First-principles data

r2SCAN+rVV10//rev-vdW-DF2 predicts that the surface reaction CHC(CH)NCH_ads → CHCCH_ads + HCN_ads on CoSi2(111), Si termination (remark: the same calculation in rev-vdW-DF2 missed its lab check) has an activation barrier from the adsorbed reactant of 0.84 eV.
ωB97M-V//PBE0-D3(BJ) predicts that the gas-phase reaction ReCp(CO)2(PF3) → ReCp(CO)(PF3) + CO (remark: not checked against measurements) has a bond dissociation enthalpy at 298 K of 279.2 kJ/mol, a Gibbs energy of reaction at 298 K and 1 bar of 234 kJ/mol, a Gibbs energy of reaction at 500 K and 1 bar of 202 kJ/mol and a Gibbs energy of reaction at 700 K and 1 bar of 170 kJ/mol.
HSE06 predicts that As(Al) in wurtzite AlN (charge -1, spin 1/2, about Cs symmetry, nucleus: Al with 4 N at 1.83 to 1.91 Å, 3.42 Å from the atom with the most spin, mean of 2 alike) (remark: this charge is never the stable one; the isotropic part lacks core polarization) has a principal ²⁷Al hyperfine value (smallest in size) of -7.97 MHz, a principal ²⁷Al hyperfine value (middle in size) of -8.96 MHz and a principal ²⁷Al hyperfine value (largest in size) of -9.70 MHz.
r2SCAN gives an In atom (bonded to 5 O; to 6 O without the defect; 2.48 Å from the defect) at an O vacancy holding one H (charge +1; as H on metal; the missing O was bonded to 3 In and 1 Zn; nearest metals In at 1.9 Å, Zn at 2.0 Å, In at 2.5 Å, In at 3.1 Å and Zn at 3.5 Å) in non-crystalline In–Ga–Zn oxide with [In]:[Ga]:[Zn] = 4:2:3 (remark: not checked against measurements; a learned potential made the glass; without the cell's charged background, about 0.2 eV higher per unit of positive charge; with the core hole its sign may differ) an initial-state In 1s binding-energy shift (relative to its element's mean in the defect-free film) of -0.01 eV and an initial-state In 1s binding-energy shift (relative to the same atom without the defect) of 0.19 eV.